{"formula": "OH-covered a-SiO₂ with 4.1 OH nm⁻²", "case": "reaction O-H* + O-VOCl2* → (O)2VOCl* + HCl (later ligand exchange; following O-H* + VOCl3 → O-VOCl2* + HCl; the grafted V is bonded to one O of the surface), 1.45 nm² cell", "xc": "RPBE//r2SCAN+rVV10", "remark": "r2SCAN+rVV10 missed its lab check on barriers; one patch of a glass that a learned potential made", "activation energy relative to the initial point of the path [eV]": 0.91, "activation energy of the reverse reaction starting from the adsorbed products [eV]": 0.51, "overall energy barrier including desorption (largest rise from any state to a later one) [eV]": 0.91}
{"formula": "hydroxylated monoclinic HfO2(001), with 7.6 bridging OH per nm²", "case": "reaction O-H* + O-Ta(NMe2)4* → (O)2Ta(NMe2)3* + HNMe2 (later ligand exchange; following O-H* + Ta(NMe2)5 → O-Ta(NMe2)4* + HNMe2; the grafted Ta is bonded to two O and one OH of the surface), 1.06 nm² cell", "xc": "RPBE//r2SCAN+rVV10", "remark": "r2SCAN+rVV10 missed its lab check on barriers; a higher saddle may lie on the way; other bonds change too; the path ends above the lowest product, and the step's own rise may be far lower", "overall energy barrier including desorption (largest rise from any state to a subsequent one) [eV]": 0.32}
{"formula": "uncovered AlN(101̄0)", "case": "band of the antisymmetric C-H stretch of CH3 bonded to N (mixed with the C-H stretch of CH3 bonded to N; the 3rd highest in wavenumber of 3 such; 2 modes per cell) at the reacting site after the step Hf(NMe2)4 → Hf(NMe2)3* + NMe2*, 0.9 nm² cell", "xc": "rev-vdW-DF2", "remark": "the product may have lower forms", "intensity-weighted average harmonic wavenumber [cm-1]": 2865}
{"formula": "amorphous gallium-zinc oxide (1:2 Ga:Zn)", "case": "Ga atom (bonded to 4 O; 3.81 Å from the defect) at an O vacancy (charge +2; the missing O was bonded to 1 Ga and 3 Zn; nearest metals Zn at 2.5 Å, Zn at 2.7 Å, Zn at 2.8 Å, Zn at 2.9 Å and Ga at 3.0 Å)", "xc": "LAK on r2SCAN geometries", "remark": "such values missed their lab check; a learned potential made the glass; includes a lasting rearrangement of the glass; the sign means little, as η is near 1", "⁷¹Ga C_Q [MHz]": 11.2}
{"formula": "carbon", "sg": "Fd3̄m", "case": "manganese substitutional, total magnetic moment 2 μB for q = +1 and 1 μB for q = 0", "xc": "DD-r2SCAN", "configuration coordinate displacement ΔQ for the +1/0 transition [amu^½ Å]": 0.20, "maximum ionic displacement between the +1 and 0 charge states [Å]": 0.02}
{"formula": "ruthenium at the coincidence-lattice interface between Ir(111) and the N-terminated (0001̄) face of wurtzite-structure AlN", "case": "one solute atom per 0.77 nm², matched at 4:3 surface cells, rotated by 30°, AlN strained by 1% and 1%", "xc": "PBEsol", "remark": "not checked against measurements; an idealized interface, with no sites tried inside the AlN", "energy change on moving the solute from a substitutional site in bulk Ir to the most stable segregation site [eV]": 0.04}
{"formula": "gaseous CrO(OH)", "case": "name: hydroxooxochromium", "xc": "binary-encounter-Bethe (BEB) theory on G0W0 levels//ωB97X-D3(BJ)", "remark": "not checked against measurements", "Maxwellian EII rate coefficient at kT_e = 2 eV [m³/s]": 1.7e-16, "Maxwellian EII rate coefficient at kT_e = 3 eV [m³/s]": 1.4e-15, "Maxwellian EII rate coefficient at kT_e = 5 eV [m³/s]": 9.1e-15, "Maxwellian EII rate coefficient at kT_e = 10 eV [m³/s]": 4.7e-14}
{"formula": "ZnSe (F-43m) at a substitutional N doping level of 3.4×10²⁰ cm⁻³ (Se-site dopant fraction x = 1.56%)", "case": "periodic array of neutral dopants, at the undoped r2SCAN lattice, no spin-orbit coupling", "xc": "LAK on r2SCAN geometries", "remark": "not checked against measurements", "distance of E_F below the VB edge (undoped host, equal number of holes, jellium countercharge) [eV]": 0.089}